{"formula": "orthorhombic WIr2Co", "sg": "Amm2", "xc": "PBEsol", "lowest optical phonon at the zone centre (negative if imaginary) [cm⁻¹]": 106.2}
{"formula": "Mg6O5Se", "sg": "C2/m", "xc": "MACE-MPA-0 (machine-learned potential)", "lowest optical phonon at the zone centre (negative if imaginary) [cm⁻¹]": -41.05}
{"formula": "rhombohedral NaCdCl3", "sg": "R-3", "xc": "MACE-MPA-0 (machine-learned potential)", "lowest optical phonon at the zone centre (negative if imaginary) [cm⁻¹]": 52.52}
{"formula": "tetragonal VAu", "sg": "P4/mmm", "xc": "PET-OMat-S (machine-learned potential)", "remark": "not the ground state", "lowest optical phonon at the zone centre (negative if imaginary) [cm⁻¹]": 141.3}
{"formula": "trigonal In2SiSTe2", "sg": "P3m1", "xc": "PET-MAD-S 1.6 (machine-learned potential)", "lowest optical phonon at the zone centre (negative if imaginary) [cm⁻¹]": 55.73}
{"formula": "In4GeO3", "sg": "I4/mmm", "xc": "MACE-MPA-0 (machine-learned potential)", "lowest optical phonon at the zone centre (negative if imaginary) [cm⁻¹]": -202.4}
{"formula": "orthorhombic CdNi5", "sg": "Cmmm", "xc": "rVV10", "lowest optical phonon at the zone centre (negative if imaginary) [cm⁻¹]": 117.9}
{"formula": "rhombohedral Tl3AsS3", "sg": "R3m", "xc": "PBEsol", "lowest optical phonon at the zone centre (negative if imaginary) [cm⁻¹]": 23.88}